First-principles data

rhombohedral magnesium cadmium zinc selenide Mg2Cd2ZnSe5 [R3m, no. 160] by hybrid DFT (HSE06) => computed bandgap energy 1.03 eV
β-InSe, +2.25% shear, axes [11-20] and [1-100] by PET-MAD-S 1.6+D3(BJ) (machine-learned potential) => strain energy per atom 1.035 meV atom⁻¹, stress in shear 0.504 GPa
orthorhombic La-Co-Sn compound LaCoSn4 [Cmcm, no. 63], same cell size and shape as LaCoIn4 by DFT (r2SCAN) => mean nearest-neighbor separation 2.739 Å, Sn-site bond distance averaged over the first neighbor shell 3.079 Å
Mg2C [Fm-3m], -2.25% biaxial strain in the (001) plane, other dimensions held by DFT (r2SCAN) => me* 0.27 m_e
RbTiPO5 [Pna21], at 2.5 GPa by DFT (PBEsol) => maximum first-shell bond length around phosphorus 1.554 Å, ΔV/V0 -2.725 %
hexagonal molybdenum rhenium sulfide MoReS4 [P-6m2, no. 187], same cell size and shape as MoReSe4 by LAK => computed bandgap energy 0.00 eV
zincblende SiGe by rSCAN => me* 0.27 m_e
hexagonal Ni-Au-Sn compound Ni3AuSn2 [P6/mmm, no. 191], 67% unlike-species pairs, P6/mmm ordering by mBEEF => density of states within about 0.4 eV of the Fermi energy 0.669 states/eV per atom
cubic Pd-Cu-Ga compound PdCu4Ga [F-43m, no. 216] by MACE-MPA-0 (machine-learned potential) => bulk elastic modulus 114 GPa
trigonal tantalum niobium chromium carbide Ta3Nb2CrC6 [P3m1, no. 156], uniaxially strained by -3% along [1-100] by optB86b-vdW => density of states within about 0.4 eV of the Fermi energy 0.405 states/eV per atom, spin polarization near the Fermi level 15.72 %, largest local spin magnetic moment μ_spin 1.649 μB
orthorhombic Au-Ag-Ga compound Au4AgGa [Cmmm, no. 65] by r²SCAN+rVV10 => heat of formation -0.05 eV atom⁻¹
orthorhombic tantalum cobalt selenide TaCoSe5 [Cmcm, no. 63], uniaxially strained by +0.75% along [100] by rev-vdW-DF2 => density of states within about 0.4 eV of the Fermi energy 0.688 states/eV per atom
orthorhombic niobium sulfide Nb2S5 [Pnma, no. 62] by optB86b-vdW (remark: doubtful: it includes the strain energy of another functional's geometry) => heat of formation -0.85 eV atom⁻¹
rhombohedral strontium zinc oxide SrZnO2 [R-3m, no. 166] by DFT (r2SCAN) => me* 0.54 m_e
orthorhombic ScOCl [Pmmn, no. 59] by rev-vdW-DF2 (remark: doubtful) => direction-averaged hole mass mh (harmonic mean) 0.902 m_e
triclinic C4H12F4O2Se2Sn2 [P-1, no. 2], external pressure of 4 GPa by rVV10 => computed smallest valence-to-conduction band gap at the same k-point 3.593 eV